Computed values

At the PW91 level, a neutral Fe vacancy in FeTi [Pm-3m] (32-atom cell, Ti-rich) (remark: doubtful: it includes the strain energy of another functional's geometry) shows a formation enthalpy of 0.73 eV.
According to PBEsol, a neutral vacancy on the germanium sublattice (VGe) (site 1 of 3) in Ge3Si3N8 [Pm] (relative to the pure elements, supercell of 28 atoms) has a formation enthalpy of 9.24 eV.
According to LDA, a neutral vacancy on the selenium sublattice (VSe) (3-fold site) in Sb6SSe4Te4 [Cm] (relative to the pure elements, supercell of 30 atoms) (remark: doubtful: it includes the strain energy of another functional's geometry) has a formation enthalpy of 1.70 eV.
At the r2SCAN level, a neutral cesium interstitial (Cs(i)) in Cs2CoNiCl6 [P-3m1] (relative to the pure elements, supercell of 30 atoms) (remark: doubtful: it includes the strain energy of another functional's geometry) shows a formation enthalpy of 0.00 eV.
According to PBEsol, neutral zirconium on the barium site (ZrBa) (site 1 of 2) in Ba3ZrSn2O9 [P4/mmm] (relative to the pure elements, supercell of 30 atoms) has a formation enthalpy of 1.91 eV.
At the r2SCAN+rVV10 level, a neutral interstitial boron atom (B(i)) in W3Mo2N5 [Cm] (relative to the pure elements, supercell of 30 atoms) shows a formation enthalpy of 2.68 eV.
At the PBEsol level, a neutral K vacancy in KPd2O3 [R-3m] (24-atom cell, from the pure elements) shows a formation enthalpy of 2.62 eV.
According to PET-OMAD-S (machine-learned potential), a neutral vacancy on the hafnium sublattice (VHf) in HfIr3 [Pm-3m] (32-atom supercell, Hf-rich conditions) has a formation enthalpy of 6.06 eV.
At the PET-OMat-S (machine-learned potential) level, a neutral vacancy on the tantalum sublattice (VTa) in TaNbO5 [C2/m] (relative to the pure elements, supercell of 28 atoms) shows a formation enthalpy of 16.78 eV.
At the MACE-MPA-0+D3(BJ) (machine-learned potential) level, a neutral vacancy on the boron sublattice (VB) (site 2 of 3) in AlBN2 [Cm] (relative to the pure elements, supercell of 36 atoms) shows a formation enthalpy of 5.18 eV.
At the LDA level, a neutral Ti vacancy in TiSSe [P3m1] (27-atom cell, from the pure elements) (remark: doubtful: it includes the strain energy of another functional's geometry) shows a formation enthalpy of 6.06 eV.
At the r2SCAN+D3(BJ) level, neutral nitrogen on the phosphorus site (NP) in Ga4PN3 [P-43m] (relative to the pure elements, supercell of 64 atoms) shows a formation enthalpy of -1.70 eV.
At the PBE level, neutral gallium on the aluminum site (GaAl) (site 2 of 2) in Ga3Al2P5 [Cm] (relative to the pure elements, supercell of 30 atoms) shows a formation enthalpy of 0.42 eV.
According to PBEsol, a neutral S vacancy (next to 4 N, 4 S and 5 Ta) in Ta4N4SeS3 [I4mm] (24-atom cell, from the pure elements) has a formation enthalpy of 1.66 eV.
According to PBE+D3, a neutral vacancy on the sulfur sublattice (VS) in HP3-SiS2 (30-atom supercell, Si-rich conditions) (remark: doubtful: it includes the strain energy of another functional's geometry) has a formation enthalpy of 1.43 eV.
At the PBE level, a neutral vacancy on the platinum sublattice (VPt) in Fe6PtNi [Fm-3m] (relative to the pure elements, supercell of 32 atoms) shows a formation enthalpy of 2.74 eV.
According to r2SCAN+SOC, a neutral nitrogen interstitial (N(i)) in Zr2CN [Pmmm] (+3% biaxial strain in the (100) plane (cubic {110}), 32-atom supercell, referenced to the pure elements) (remark: doubtful: it includes the strain energy of another functional's geometry) has a formation enthalpy of 2.07 eV.
At the r2SCAN+rVV10 level, neutral tungsten on the molybdenum site (WMo) in WMo2Si6 [C222] (relative to the pure elements, supercell of 36 atoms) (remark: doubtful: it includes the strain energy of another functional's geometry) shows a formation enthalpy of 0.61 eV.
At the PET-OMAD-S (machine-learned potential) level, a neutral vacancy on the aluminum sublattice (VAl) (site 3 of 3) in GaAl2P3 [C222] (relative to the pure elements, supercell of 24 atoms) shows a formation enthalpy of 4.76 eV.
According to LDA, neutral tin on the silicon site (SnSi) in SnSi2 [I4/mmm] (27-atom supercell, Sn-rich conditions) (remark: doubtful: it includes the strain energy of another functional's geometry) has a formation enthalpy of 0.76 eV.
At the MACE-MPA-0 (machine-learned potential) level, a neutral interstitial hydrogen atom (H(i)) in SnSi7C8 [F-43m] (relative to the pure elements, supercell of 32 atoms) shows a formation enthalpy of 1.75 eV.
According to SevenNet-0 (machine-learned potential), a neutral O vacancy (site 3 of 3) in Ruddlesden–Popper Sr3Ti2O7 [I4/mmm] (48-atom cell, from the pure elements) has a formation enthalpy of 4.52 eV.
At the r2SCAN level, a neutral vacancy on the oxygen sublattice (VO) in B8 BaO (36-atom supercell, Ba-rich conditions) shows a formation enthalpy of 0.66 eV.
At the SevenNet-0 (machine-learned potential) level, a neutral antimony interstitial (Sb(i)) in Ge2SbAsTe5 [P3m1] (relative to the pure elements, supercell of 36 atoms) (remark: doubtful: it includes the strain energy of another functional's geometry) shows a formation enthalpy of 1.12 eV.
According to PBE, neutral magnesium on the cadmium site (MgCd) in Ca2MgCdN2I2 [Cmm2] (relative to the pure elements, supercell of 32 atoms) (remark: doubtful: it includes the strain energy of another functional's geometry) has a formation enthalpy of -1.33 eV.
At the SevenNet-0 (machine-learned potential) level, a neutral vacancy on the arsenic sublattice (VAs) in CuAu-ordered InAlAs2 [P-4m2] (relative to the pure elements, supercell of 32 atoms) shows a formation enthalpy of 2.28 eV.
According to MACE-MPA-0 (machine-learned potential), a neutral vacancy on the platinum sublattice (VPt) in Mg2PtAg [P4/mmm] (relative to the pure elements, supercell of 32 atoms) has a formation enthalpy of 1.77 eV.
According to PET-MAD-S 1.6 (machine-learned potential), a neutral vacancy on the titanium sublattice (v(Ti)) in VTiSi2 [Pmmm] (relative to the pure elements, supercell of 32 atoms) has a formation enthalpy of 2.17 eV.
At the r2SCAN level, a neutral H interstitial in YScInN3 [P3m1] (24-atom cell, from the pure elements) shows a formation enthalpy of 1.40 eV.
According to vdW-DF-cx, a neutral vacancy on the scandium sublattice (VSc) in Sc3AlN4 [Pm-3m] (relative to the pure elements, supercell of 32 atoms) (remark: doubtful: it includes the strain energy of another functional's geometry) has a formation enthalpy of 9.70 eV.
At the PBEsol level, a neutral Al-on-Pt antisite in Pt2Al3 [P-3m1] (30-atom cell, Al-rich) shows a formation enthalpy of 0.32 eV.
According to PBEsol, a neutral vacancy on the strontium sublattice (VSr) in alpha-SrSi2 (24-atom supercell, Sr-rich conditions) has a formation enthalpy of 2.78 eV.